First-principles data

Compound & Space group & System & Theory & Result \\
\hline
NaBaAgSnSe4 & I-4 & (100) surface, 14.8 Å film & r²SCAN & surface formation energy 0.28 J m-2 \\
RhCu4Zn5 & P4/mmm & (110) surface, 8.3 Å film & PBEsol & surface formation energy 1.47 J m-2 \\
Y3Al2 & P4/mbm & neutral Al-on-Y antisite (4-fold site), 30-atom cell & r²SCAN+SOC & near-Fermi-level density of states (DOS, window half-width ≈ 0.4 eV) 0.910 states/eV per atom \\
Li$_3$SbNi$_2$O$_6$ & C2/m, no. 12 & neutral interstitial Li ($\mathrm{Li_{i}}$), supercell size: 36 atoms & r²SCAN & net magnetic moment of the simulation cell (spin only) 11 μ_B; maximum site-projected spin moment 1.637 μ_B \\